Simulation summary

Compound	Symmetry	Case	Method	Remark	Result
YLuRu4Ge2Si2	Amm2	-	PBEsol	-	E_f -0.78 eV/atom
Ag5AuCu2	I4/mmm	-	rMS-RPBEl	doubtful: it includes the strain energy of another functional's geometry	E_f 0.04 eV/atom
BaCaZnBiAs	Cmc21	-	r2SCAN	doubtful: the gap is so narrow that the bands may be inverted	electron band mass 0.11 mₑ
Cd4Zn3S5Te2	R3m	at 3 GPa	HSE06	-	calculated bandgap 0.45 eV